## c-Si, pair made of substitutional Bi and substitutional C, spin state with total moment 0 μB for defect charge +1 and 1 μB for defect charge 0
r²SCAN + one-dimensional multiphonon theory with HSE06 coupling results
remark: from an extrapolated curve; near or past the s-wave limit, so it only shows fast capture; such values missed their lab check badly, and real capture can be far faster
electron trapping cross-section at 300 K, direct multiphonon mechanism, trap charge +1 before capture: 1.1e-13 cm²

## ordered Hf₀.₅Zr₀.₅O₂ (Pc), S at the O position, O site, 1 Hf + 2 Zr neighbours at a mean 2.11 Å, net moment 0 μB at charge 0 and 1 μB at charge -1, metastable form at charge 0
DD-r²SCAN + one-dimensional multiphonon theory with HSE06 coupling results
remark: from an extrapolated curve; near or past the s-wave limit, so it only shows fast capture; such values missed their lab check badly, and real capture can be far faster
electron trapping cross-section at 300 K, direct multiphonon mechanism, trap charge 0 before capture: 8.9e-14 cm²

## anatase TiO2 (I41/amd), vacancy of Ti, net spin 1 μB at charge -1 and 0 μB at charge -2, in a metastable form at charge -2
HISS + one-dimensional multiphonon theory with HSE06 coupling results
remark: one charge is never the lowest (negative U); the host also self-traps holes; from an extrapolated curve; other routes probably dominate; such values missed their lab check badly, and real capture can be far faster
direct nonradiative multiphonon hole capture cross section at T = 300 K, initial charge state -2: 6e-17 cm²

## monoclinic HfO₂, interstitial Ni, spin state with total moment 1 μB for defect charge +1 and 0 μB for defect charge 0
DD-r²SCAN + one-dimensional multiphonon theory with HSE06 coupling results
remark: a lower electronic state was found; one vibration describes it poorly; other routes probably dominate; such values missed their lab check badly, and real capture can be far faster
electron trapping cross-section at 300 K, direct multiphonon mechanism, trap charge +1 before capture: 1.9e-17 cm²

## 2H-AlN, Ir at the Al position, spin state with total moment 2 μB for defect charge 0 and 3 μB for defect charge -1
HSE06 + one-dimensional multiphonon theory results
remark: from an extrapolated curve; other routes probably dominate; such values missed their lab check badly, and real capture can be far faster
direct nonradiative multiphonon hole capture cross section at T = 300 K, initial charge state -1: 2.1e-24 cm²
direct nonradiative multiphonon hole capture cross section at T = 450 K, initial charge state -1: 3.2e-23 cm²
hole capture coefficient Cp at 300 K by direct multiphonon capture, initial charge state -1: 1.9e-17 cm³/s
local Arrhenius activation energy of the cross-section for capturing a hole at charge -1, near 300 K: 0.14 eV

## monoclinic Ga₂O₃, pair made of N at the O position and the Ga vacancy, 4 O around the Ga site (mean 1.84 Å) and 3 Ga around the O site (mean 1.87 Å), M = 1 μ_B for charge -1, 0 μ_B for charge -2, charge -2 in its metastable form
DD-r²SCAN + one-dimensional multiphonon theory with HSE06 coupling results
remark: one charge is never the lowest (negative U); such values missed their lab check badly, and real capture can be far faster
electron trapping cross-section at 300 K, direct multiphonon mechanism, trap charge -1 before capture: 8.3e-19 cm²

## rutile SnO2 (P42/mnm), Ga on Sn's site, net spin 1 μB at charge 0 and 0 μB at charge -1
DD-r²SCAN + one-dimensional multiphonon theory with HSE06 coupling results
remark: the carrier changes its orbital on the way; from an extrapolated curve; near or past the s-wave limit, so it only shows fast capture; such values missed their lab check badly, and real capture can be far faster
direct nonradiative multiphonon hole capture cross section at T = 300 K, initial charge state -1: 2.2e-12 cm²

## zinc-blende GaP, Rh at the Ga position, spin state with total moment 3 μB for defect charge -1 and 2 μB for defect charge -2
HISS + one-dimensional multiphonon theory with HSE06 coupling results
remark: from an extrapolated curve; such values missed their lab check badly, and real capture can be far faster
electron trapping cross-section at 300 K, direct multiphonon mechanism, trap charge -1 before capture: 6.8e-18 cm²

## cubic O₃Y₂, Mn at the Y position, Y site with 6 O ligands, mean bond length 2.28 Å, net spin moment 3 μB when the charge is +1 and 4 μB when it is 0
HISS + one-dimensional multiphonon theory with HSE06 coupling results
remark: from an extrapolated curve; other routes probably dominate; depends on where the coupling is taken; such values missed their lab check badly, and real capture can be far faster
electron trapping cross-section at 300 K, direct multiphonon mechanism, trap charge +1 before capture: 2.1e-22 cm²

## 4H-CSi, pair made of Cl at the C position and interstitial F, C(h) site, total magnetization 0 μ_B (q = 0) and 1 μ_B (q = -1), metastable structure at q = 0
HISS + one-dimensional multiphonon theory with HSE06 coupling results
remark: a lower electronic state was found; such values missed their lab check badly, and real capture can be far faster
electron trapping cross-section at 300 K, direct multiphonon mechanism, trap charge 0 before capture: 1.1e-15 cm²

## wurtzite OZn (P6₃mc), O self-interstitial, spin state with total moment 1 μB for defect charge +1 and 0 μB for defect charge 0
DD-r²SCAN + one-dimensional multiphonon theory with HSE06 coupling results
remark: other routes probably dominate; such values missed their lab check badly, and real capture can be far faster
electron trapping cross-section at 300 K, direct multiphonon mechanism, trap charge +1 before capture: 5.8e-19 cm²

## α-quartz SiO2 (P3221), Hf on Si's site next to interstitial Na, net spin 1 μB at charge 0 and 0 μB at charge -1
HSE06 + one-dimensional multiphonon theory results
remark: one charge is never the lowest (negative U); a lower electronic state was found; one vibration describes it poorly; such values missed their lab check badly, and real capture can be far faster
electron trapping cross-section at 300 K, direct multiphonon mechanism, trap charge 0 before capture: 1.3e-22 cm²
electron trapping cross-section at 450 K, direct multiphonon mechanism, trap charge 0 before capture: 8.3e-20 cm²
electron trapping coefficient at 300 K via direct multiphonon emission, trap charge state 0 prior to capture: 2.2e-15 cm³/s
thermal activation energy of σn near 300 K, electron capture at q = 0: 0.50 eV